First-principles data

At the DFT (r2SCAN) level, Y4C3 (I-43d) shows a calculated band gap of 0.80 eV. At the DD-r²SCANH level, CaMg3O4 (Pm-3m) shows a calculated band gap of 7.09 eV.